Calculated properties

Fe2Co2Al (I4/mmm, tetragonal) / DFT (r2SCAN) / E_form: -0.3 eV/atom
wurtz-stannite Cu2MgSiS4 / r2SCAN, harmonic / softest optical mode frequency at the Γ point (r2SCAN, negative for an unstable mode): 62 cm^-1 / ω_max(Γ) (r2SCAN, no LO-TO splitting): 516 cm^-1 / r2SCAN frequency of the softest cell-doubling mode (imaginary shown as negative): 57 cm^-1 / frequency of the leading phonon instability in r²SCAN (negative, 0 if no mode is unstable): 0 cm^-1 / upper limit of the r2SCAN phonon spectrum: 550 cm^-1 / r²SCAN mean phonon frequency: 246 cm^-1
LiAg3O2 (Ibam, orthorhombic), neutral O-site vacancy / DFT (r2SCAN) / total magnetic moment difference (cell with one vacancy minus perfect cell): 0.00 μB
MgZnSeS (P3m1, trigonal) / r2SCANh / E_form: -1.3 eV/atom